First-principles data

Compound  Space group  System  Theory  Remark  E_vac − E_VBM [eV]  expt.
(010)-oriented Ge₂N₂O surface  Cmc2₁, No. 36  5.8 Å film  WC  -  6.38  -
Si2CGe  Pmn21  (100) surface, 6.7 Å film  GGA-PBE  -  4.97  -
indium gallium selenide In₃GaSe₄  Pm, No. 6  free-standing 2D crystal, 2 layers  r2SCAN+D3(BJ)  doubtful  5.98  -
romarchite (stannous oxide)  -  free-standing 2D crystal, 4 layers  PBE+D3  -  4.21  SnO (P4/nmm): ionisation energy 4.65 eV (film, p-type, measured in air, photoelectron spectroscopy in air)
hafnium titanium sulfide HfTiS₄  -  free-standing 2D crystal  GGA-PBE  -  6.12  -
Cr2AsPS8  -  sheet  GGA-PBE  -  5.81  -
(110)-oriented zinc-blende ZnO surface  -  11.3 Å film  GGA-PBEsol  -  6.02  ZnO (P63mc): ionisation energy 7.3 eV (n-type, depends on adsorbed gases)
yttrium gallium aluminum nitride Y₂GaAlN₄  Cm, No. 8  (010)-oriented surface, 7.0 Å film  r²SCAN  -  3.73  -
indium gallium nitride In₂GaN₃  Cmc2₁, No. 36  (100)-oriented surface, 10.4 Å film  GGA-PBE  -  5.16  -
LuN  -  (001) film, about 10 Å thick  GGA-PBE  -  3.29  -
lead tin oxide PbSnO₂  P4mm, No. 99  free-standing 2D crystal, 2 layers  LDA  doubtful  3.50  -
(110)-oriented rock-salt strontia surface  -  9.1 Å film  HSE  -  3.93  -
indium gallium arsenide InGa₃As₄  Cm, No. 8  (010)-oriented surface, 6.2 Å film  revTPSS  -  5.32  -
(112̄0)-oriented TiSiC₂ surface  R3m, No. 160  4.8 Å film  GGA-PBE  -  4.15  -
(0001)-oriented Ga₃NO₃ surface  P6₃/m, No. 176  6.2 Å film  GGA-PBEsol  -  6.32  -
HgPSe₃  C2/c, No. 15  free-standing 2D crystal, 1 layer  r2SCAN+D3(BJ)  -  5.97  -
InNbO₄ (indium niobate)  P2/c, No. 13  (001)-oriented surface, 5.2 Å film  PW91  -  6.99  -
(112̄0)-oriented Al₂CTe surface  R3m, No. 160  10.8 Å film  GGA-PBE  -  4.60  -
(110)-oriented zinc-blende gallium(III) nitride surface  -  8.0 Å film  GGA-PBE  -  5.72  GaN (P63mc): ionisation energy 7.5 eV (p-type; sum of electron affinity and band gap)
InAs (indium(III) arsenide)  -  (110) thin film, about 9 Å thick, with N for the outermost As  HSE06@PBE  -  5.20  -
(112̄0)-oriented Ga₂NP surface  R3m, No. 160  7.1 Å film  optB88-vdW  -  5.54  -
Ca-Mg-Bi compound CaMg₂Bi₂  P3̄m1, No. 164  (112̄0)-oriented surface, 4.7 Å film  GGA-PBE  -  4.33  -
GeTiO3  R-3  sheet, 1 layer  rev-vdW-DF2  -  5.91  -
magnesium zinc oxide MgZn₃O₄  Cm, No. 8  (010)-oriented surface, 4.9 Å film  PBE0@PBE  -  7.69  -
(001)-oriented trirutile-type lithium hexafluorotitanate surface  -  13.6 Å film  GGA-PBE  -  8.38  -
B3P2N  Cmcm  sheet, 2 layers  r²SCAN  -  4.60  -
(112̄0)-oriented AlInPAs surface  P3m1, No. 156  4.1 Å film  WC  -  5.65  -
β-Ga2O3  C2/m  (100) surface, 17.7 Å film  RPBE+D3  -  6.79  -
Bi₆Sb₂Se₁₁S  -  free-standing 2D crystal  r²SCAN  -  5.93  -
WMoS2Se2  Cm  sheet, 2 layers  optB88-vdW  doubtful  5.43  -
alpha-CsCl  Pm-3m  (110) surface, 11.5 Å film  revPBE  -  5.31  CsCl (Pm-3m): ionisation energy 7.71 eV (photoelectric threshold)
Ga₂TeSe  -  free-standing 2D crystal  r²SCAN  doubtful  5.40  -